formula & symmetry & case & theory & remark & result \\
\hline
AsNO & Cc & - & r2SCAN meta-GGA & - & mean high-frequency relative permittivity 3.717; directionally averaged long-wavelength refractive index 1.928 \\
LaYPd2 & Amm2 & - & SevenNet-0 (machine-learned potential) & - & minimum optical phonon frequency ω_min at the Γ point (imaginary modes negative) 51.68 cm⁻¹ \\
CdCuSb & F-43m & - & r2SCAN meta-GGA & - & average DOS within approximately ±0.2 eV of the Fermi level 0.279 states/eV per atom; average band velocity magnitude at EF 8.360 10⁵ m/s; polarization-averaged intraband plasma energy 4.943 eV; orientation-averaged ρλ product 17.76 10⁻¹⁶ Ω m² \\
RbSnInBr4Cl2 & C2 & -2.4% biaxial strain in the (001) plane, other dimensions held & DFT-LDA & - & E(ε) − E(0) 6.213 meV/atom; mean in-plane normal stress in the tension-positive convention -1.278 GPa \\
AgGa2Ge & P4/mmm & in the unit cell of MgGa2Ge & GGA-PBEsol & - & average DOS within approximately ±0.2 eV of the Fermi level 0.361 states/eV per atom; polarization-averaged intraband plasma energy 9.162 eV; ab-plane unscreened plasma frequency 9.023 eV; c-axis unscreened plasma energy 9.433 eV; orientation-averaged ρλ product 8.060 10⁻¹⁶ Ω m²; ab-plane ρ × λ 8.345 10⁻¹⁶ Ω m² \\
ordered In0.25Ga0.75Te0.5S0.5 & P3m1 & - & r2SCAN meta-GGA & doubtful: it includes the strain energy of another functional's geometry & formation enthalpy -0.50 eV/atom \\
ScAgZnAl & F-43m & in the unit cell of ScCuZnAl & r2SCAN meta-GGA & - & room-temperature resistivity 9.6 μΩ-cm \\
ordered In0.25Al0.75Sb0.5P0.5 & P3m1 & uniaxially strained by +1.5% along [1-100], zero transverse strain & r2SCAN meta-GGA & - & E(ε) − E(0) 2.070 meV/atom; axial stress under uniaxial loading (tensile positive) 1.675 GPa \\